Simulation summary

compound & symmetry & method & V/N [Å³/atom] \\
\hline
Y12ScMg45 & R3m & r2SCAN & 24.9 \\
EuSn$_{22}$WO$_{48}$ & Cmm2 & r2SCAN & 12.3 \\
CsPb & I4$_{1}$/acd & r²SCAN+rVV10 & 46.8 \\
Hf31RuO64 & P-42m & r2SCAN & 11.0 \\